DFT results

* 4H-SiC, scandium–fluorine defect pair (ScSi–FC), 4H polytype, charge +1, spin 1/2, on the hexagonal site of C and the quasi-cubic site of Si, about Cs symmetry, nucleus: C with 4 Si at 1.87 to 1.89 Å, 4.57 Å from the atom with the most spin: DD-PBE0 on HSE06 geometries A_iso(¹³C) 14.5 MHz, b(¹³C) (where A∥ = a + 2b) 1.91 MHz, spin-up minus spin-down electron count in the atom's Voronoi cell 0.019 electrons